Simulation summary

At the r2SCAN level, a P substitutional on O (P_{O}) in fluorite plutonium dioxide (12.5% P) shows a total spin magnetic moment of the cell of 15 μB and a largest local magnetic moment (spin contribution) of 3.600 μB. At the optPBE-vdW level, a Na substitutional on Ba (Na_{Ba}) (site 2 of 4) in Ba5CrN5 in C2/m (1 in 20) shows a total spin magnetic moment of the cell of 1 μB and a largest local magnetic moment (spin contribution) of 0.029 μB.